DFT results

With r2SCAN meta-GGA, we obtain for L11 PtAg an atomic volume of 16.0 Å³ per atom.
With r2SCAN+U, we obtain for Ni2InAlO5 in P-6m2 a ΔH_f of -1.81 eV/atom.
With r2SCAN+rVV10, we obtain for Zn3TeSe2O4 in P1 a ΔH_f of -1.13 eV/atom.
With r2SCAN+U, we obtain for LuCuO3 in Pna21 a ΔH_f of -2.26 eV/atom.
Calculations on Zn3Sn3P4 in P-1 with r2SCAN+rVV10 yield a theoretical density of 4.75 g/cm^3, an energy above the lowest-energy combination of other phases of 46 meV atom⁻¹ and a cohesive energy of 3.14 eV/atom.
Calculations on SiTe2Se2 in P21 with r2SCAN+rVV10 yield a theoretical density of 4.62 g/cm^3, an energy above the lowest-energy combination of other phases of 30 meV atom⁻¹ and a cohesive energy of 3.32 eV/atom.
Calculations on NaNiMn12Fe3W6O36 in P1 with r2SCAN+U yield a ΔH_f of -2.03 eV/atom.
Calculations on NdTiTe3 in C2/m with r2SCAN+rVV10 yield a ΔH_f of -1.29 eV/atom.
Calculations on the (111) surface of Ca2MnAl3 in P4332 with r2SCAN meta-GGA yield a γ_surf of 1.02 J m-2.
With r2SCAN meta-GGA, we obtain for U3N5 in C2/m a theoretical density of 11.48 g/cm^3, an energy above the lowest-energy combination of other phases of 30 meV atom⁻¹, a cohesive energy of 6.68 eV/atom and a density of states at the Fermi level of 0.29 per eV per atom.
Calculations on VMo4N6 in P6322 with r2SCAN meta-GGA yield a theoretical density of 7.55 g/cm^3, an energy above the lowest-energy combination of other phases of 69 meV atom⁻¹ and a cohesive energy of 5.74 eV/atom.
With DD-r2SCANH, we obtain for aluminium orthophosphate (AlPO4) in P42/mnm a smallest vertical gap relative to the band gap E_g, both from DD-r2SCANH of 0.00 eV.